Within BLYP, the (11-20) surface of α-GeTe (R3m) (6.2 Å film) is found to have an ionization potential of 4.5 eV. Within DFT-r2SCAN, Zr incorporated on the Sc sublattice in cubic Laves phase ScAl$_{2}$ (1-in-8 replacement) is found to have a substitution energy of -0.2 eV. The (100) surface of BSbO4 (I-4) (12.0 Å film) was studied in HSE06@PBE, where its calculated band gap equals 4.2 eV. ordered In$_{0.25}$Ga$_{0.75}$Se (Cm, no. 8) was studied in PBE+D3, where its calculated band gap equals 0.5 eV.